First-principles data

Pt2Se3Te3Zr [Cm, no. 8], 2D form, 2 ML | LDA (remark: doubtful) | IP 4.70 eV
CaMgO4 [P21/c], (001) surface, 10.3 Å film | HSE06@PBE | IP 5.95 eV